Zr2Ni2SnSb (#122) by r²SCAN → reflectivity (450 nm) 47 %, reflectivity (550 nm) 46 %, reflectivity (633 nm) 45 %, reflectivity (650 nm) 45 %
skutterudite YRu4P12 by r²SCAN → reflectivity (450 nm) 43 %, reflectivity (550 nm) 43 %, reflectivity (633 nm) 45 %, reflectivity (650 nm) 45 %
Ti6IrAu (Pm-3) by r²SCAN → reflectivity (450 nm) 48 %, reflectivity (550 nm) 60 %, reflectivity (633 nm) 65 %, reflectivity (650 nm) 66 %
BaMgAgGa2 (#44) by r²SCAN → reflectivity (450 nm) 55 %, reflectivity (550 nm) 62 %, reflectivity (633 nm) 55 %, reflectivity (650 nm) 52 %